- interstitial In in amorphous Y2O3, +3 charge state, Fermi level at the middle of the gap, averaged over supercells using the most stable site in each: DD-PBE0 on r2SCAN geometries (remark: not checked against measurements; a learned potential made the glass) solution energy relative to an isolated In atom -2.55 eV
- O dangling bond (backed by one Si) with added H near the interface of SiO2 on Si(111), at a depth of 4.2 Å in amorphous SiO2 from interface 1: HISS (remark: one site in one model; the defect moves or rebonds away from this site; its rebonding leaves an atom further out short of a bond; a lower structure may be missing; the same calculation in HSE06 missed its lab check) ΔE_pass (molecular H2 reference, E_F at Si midgap, negative if exothermic) -0.44 eV
- interstitial Al in amorphous As2Se3, lowest-energy site per supercell, averaged over supercells: DD-PBE0 on r2SCAN geometries (remark: not checked against measurements; a learned potential made the glass; the guest binds to a flaw of the glass in some cells; a charge between them is left out, as it didn't stay on the guest) (+3/+1) transition level above the valence band 0.31 eV
- the aqueous cleavage of the Si-N bond of SiF3-N(SiH3)2 (a cluster model of silicon nitride) by HF, 4 further explicit waters, etchant at 1 mol/L, associative path: LC-ωPBE-D3(BJ)/SMD//B3LYP-D4 (remark: this method missed its lab check; in ωB97M-V/SMD it lies below a neighboring minimum, so is no barrier from that side) relative Gibbs energy of TS1 (Si-F bond forming and H transfer, 25 °C, separated reactants taken as zero) 34.5 kJ/mol
- reaction in water in which HF and H3O⁺ jointly split the Ge–N bond of a GeF3-NHGe(OH)3 cluster mimicking an oxidized germanium nitride surface, 3 more waters included explicitly, 1 mol dm⁻³ etchant with its components already associated, proceeds associatively: ωB97M-V/SMD//B3LYP-D4 (remark: this method missed its lab check; no saddle was found, so a constrained structure stands in for it) electronic energy of the fourth saddle point (Ge–N dissociation step) relative to the separated-reactant asymptote -91.4 kJ/mol
- (0001) surface of α-Al2O3, hydroxylated with 15.3 bridging OH per nm², reaction O-H* + (O)2Ta(NMe2)3* → (O)3Ta(NMe2)2* + HNMe2 (later ligand exchange; following O-H* + Ta(NMe2)5 → O-Ta(NMe2)4* + HNMe2 and then O-H* + O-Ta(NMe2)4* → (O)2Ta(NMe2)3* + HNMe2; the grafted Ta is bonded to two O and one OH of the surface), computational cell spanning 1.37 nm^2: r2SCAN+rVV10 (remark: this method missed its lab check on barriers) barrier height ΔE‡ 0.40 eV, reverse activation energy relative to the adsorbed products 0.00 eV
- Si-doped polar orthorhombic Hf0.25Zr0.75O2 (Pca2₁) with Si on 6.25% of cation sites, fully relaxed, one Zr23Hf7Si2O64 SQS, uniform shift-across (SA) switching path through Pbcm, O passing through the cation planes: HSE06 on r2SCAN+rVV10 geometries (remark: a more distorted form of the stress-free polar phase is lower) computed energy band gap (at the transition state) 5.5 eV
- solid Sc(C12H22NO2)3 (C12H22NO2 has SMILES CCC(C=C([O-])C(C)(C)C)=NCCOC), molecular crystal, space group P21/c, 4 formula units per primitive cell, hypothetical packing copied from the Er analogue: rev-vdW-DF2 Sc-O bond length (avg.) 2.167 Å, Sc-N bond length (avg.) 2.385 Å, smallest intermolecular O–H separation 2.41 Å, smallest intermolecular C–H separation 2.73 Å, minimum intermolecular H–H distance 2.16 Å
- wurtzite gallium nitride, Mn-for-Ga substitution adjacent to the F interstitial, charge +2, spin 1/2, about Cs symmetry, nucleus: Ga with 4 N at 1.93 to 2.00 Å, 3.21 Å from the atom with the most spin, mean of 2 alike: r2SCAN on HSE06 geometries (remark: may be spin-contaminated) C_Q(⁶⁹Ga) 19.2 MHz, net unpaired spin inside the atomic Voronoi polyhedron 0.004 electrons
- amorphous Ga-Zn mixed oxide with a molar Ga-to-Zn ratio of 1:5, O atom (bonded to 4 Zn; 2.65 Å from the defect) at an O vacancy (charge +2; the missing O was bonded to 5 Zn; nearest metals Zn at 2.3 Å, Zn at 2.3 Å, Zn at 2.4 Å, Zn at 2.6 Å and Zn at 2.7 Å): LAK on r2SCAN geometries (remark: such values missed their lab check; a learned potential made the glass; includes a lasting rearrangement of the glass) ¹⁷O quadrupolar coupling constant C_Q -2.93 MHz
- clean (110) surface of copper, surface Cu atom (bonded to 7 Cu, and to C and Al of the adsorbate; 0.1 Å above the adsorbate-free surface's top heavy atom; one of 2 alike) beside the adsorbed product of the step AlMe3 → AlMe2* + Me*, coverage = 0.93/nm2: RPBE ΔSCF on r2SCAN+rVV10 geometries (remark: its lab check passed, but had no case like this; the product may have lower forms) BE(Cu 2p3/2) relative to the Fermi edge with single-line experimental calibration 932.74 eV, Cu 2p3/2 binding energy shift relative to the substrate peak -0.07 eV
- Wulff shape of rutile (P42/mnm) GeO2, with water at a chemical potential of -1.5 eV from a free molecule's energy at 0 K, built from the faces (001), (100), (101), (110): r2SCAN+rVV10 (remark: not checked against measurements) area share of the (110) faces 44 %, area share of the (101) faces 37 %, area share of the (100) faces 17 %, area share of the (001) faces 2 %